DFT results

Calculations on CaNb2O4 in Pbcm (start: r²SCAN) with G₀W₀@r2SCAN yield a min. E_g^dir (G0W0, r2SCAN start) of 2.38 eV and a minimum direct gap minus fundamental gap from G0W0 on top of r2SCAN of 0.28 eV. With Meep, on r2SCAN with the gap of HSE06, we obtain for K2Pb2Ti2O7 in P-3 a flat-lens zone efficiency η under 633 nm illumination of 24.3 %. Calculations on Na2CdS2 in Ibam with r2SCAN+rVV10 yield an enthalpy of formation of -1.06 eV atom⁻¹. With r2SCAN meta-GGA, we obtain for CoSnSi in F-43m a bulk elastic modulus of 139 GPa.